SrAuSn2 (P21/m) / r²SCAN / formation energy from the elements: -0.60 eV per atom
Ag2TiTe3O12 (C2/m) / r²SCAN / energy separation between the two highest valence bands: 0.03 eV
KGdZnSe3 (Cmcm) / r2SCAN+rVV10 / mean Bader atomic volume of potassium: 21.6 Å³ / mean Bader atomic volume of gadolinium: 17.1 Å³ / mean Bader atomic volume of zinc: 14.2 Å³ / mean Bader atomic volume of selenium: 36.6 Å³
Cr2Ru2N (R-3m) / r2SCAN + spin-orbit coupling / magnetocrystalline anisotropy constant: 0.15 MJ/m³ / magnetocrystalline anisotropy (MCA): 0.027 meV per magnetic atom